First-principles data

compound & space group & method & result \\
\hline
IrNb2Se6 & C2/m, #12 & r²SCAN+rVV10 & free-carrier plasma frequency 1.97 eV; root mean square (RMS) electron velocity on the Fermi surface 4.17 ×10⁵ m/s; ρ·λ 53.4 ×10⁻¹⁶ Ω m²; ħω_p,min 0.41 eV; Drude plasma energy (maximum over directions) 3.33 eV; resistivity–mean free path product along the best axis 18.7 ×10⁻¹⁶ Ω m² \\
TaV3Se8 & R-3m & r²SCAN+rVV10 & Ta 5d partial density of states at the Fermi level per eV per Ta atom 0.16; V 3d partial density of states at the Fermi level per eV per V atom 0.93; Se 4p partial density of states at the Fermi level per eV per Se atom 0.18 \\
ZnCuPt2Ba4 & P-6m2, #187 & r²SCAN+rVV10 & elastic stiffness C11 53.2 GPa; elastic stiffness C12 27.3 GPa; elastic stiffness C13 8.5 GPa; elastic stiffness C33 26.9 GPa; elastic stiffness C44 2.2 GPa \\
LaMgRu & C2/m & DFT-r2SCAN & elastic stiffness C11 105 GPa; elastic stiffness C12 52.1 GPa; elastic stiffness C13 50.1 GPa; elastic stiffness C22 84.0 GPa; elastic stiffness C23 42.9 GPa; elastic stiffness C33 80.2 GPa \\
Li4IrAgSn2 & P-4m2 & DFT-r2SCAN & shortest Ir–Sn bond length 2.69 Å; shortest Li–Sn bond length 2.69 Å; shortest Li–Li bond length 2.74 Å; shortest Li–Ag bond length 2.80 Å \\
Rb2CdCr2O8·2H2O & P-1 & DFT-r2SCAN & elastic stiffness C24 -1.1 GPa; elastic stiffness C25 -0.7 GPa; elastic stiffness C26 -1.6 GPa; elastic stiffness C34 2.6 GPa; elastic stiffness C35 0.3 GPa; elastic stiffness C36 -9.7 GPa \\
Ru-1212 (RuGd-1212) & P4/mmm, #123 & r²SCAN+U & mean Sr Bader volume 16.4 Å³; mean Gd Bader volume 13.6 Å³; mean Cu Bader volume 9.3 Å³; mean Ru Bader volume 9.4 Å³; mean O Bader volume 12.1 Å³ \\
MnCu2Zn8 & P-1 & DFT-r2SCAN & total magnetic moment per atom 0.00 Bohr magnetons per atom \\
PaCr2SbO8 & I-4m2, #119 & r²SCAN+U & shortest Cr–O bond length 1.76 Å; shortest Pa–O bond length 2.25 Å; shortest Sb–O bond length 2.29 Å \\
RhWTa2 & P4/mmm, #123 & DFT-r2SCAN & ratio of absorption cross-section to particle volume for a small sphere suspended in water at wavelengths of 400 to 700 nm 11 μm²/μm³; ratio of absorption cross-section to particle volume for a small sphere suspended in water at wavelengths of 700 to 1350 nm 3.7 μm²/μm³ \\
PbCl2-type barium bromochloride & - & r²SCAN+rVV10 & shortest Ba–Cl bond length 3.15 Å; shortest Ba–Br bond length 3.20 Å \\
YPt2In7 & I4/mmm & DFT-r2SCAN & free-carrier plasma frequency 5.55 eV; root mean square (RMS) electron velocity on the Fermi surface 8.58 ×10⁵ m/s; ρ·λ 14.2 ×10⁻¹⁶ Ω m²; ħω_p,min 4.38 eV; Drude plasma energy (maximum over directions) 6.05 eV; resistivity–mean free path product along the best axis 11.9 ×10⁻¹⁶ Ω m² \\
Cu2SrF8 & I-4, #82 & DFT-r2SCAN & electron DOS mass mde 16 m0; 300 K effective density of conduction-band states NC 1.6e+21 per cm³; gap to the next-higher conduction band 0.01 eV; effective mass of holes 48 m0; hole DOS effective mass 28 m0; NV (300 K) 3.8e+21 per cm³ \\
Mo3WTe4Se4 & P3m1, #156 & r²SCAN shifted to the HSE06 gap+SOC & calculated blueshift of the absorption onset from the bandgap 0.89 eV; threshold energy for direct absorption of 10 per micrometer 1.65 eV; coefficient of direct absorption for 589 nm light 24 per μm; ideal solar cell efficiency for a 0.5 μm thick absorber with direct absorption only 5.3 % \\
SnZrTe & I4/mmm, #139 & DFT-r2SCAN & electronic density of states at the Fermi level N(EF) 0.48 per eV per atom \\
indium(II) sulfide & Pnnm, #58 & DFT-r2SCAN & hole effective mass along the a axis 0.38 m0; hole effective mass along c 0.72 m0; hole effective mass along the b axis 1.2 m0 \\